Calculated properties

Within PET-OMAD-S (machine-learned potential), Mg5Ti3 (space group I4/mmm) is found to have a formation energy of 0.2 eV per atom.
Within HSE, SrAl4O7 (space group C2/c) (-1% uniaxial strain along [010]) is found to have a calculated band gap of 5.6 eV. When SrAl4O7 (C2/c) is measured, the optical gap is 5.11 eV (powder, doped with 15% Dy3+, combustion synthesis, UV absorption).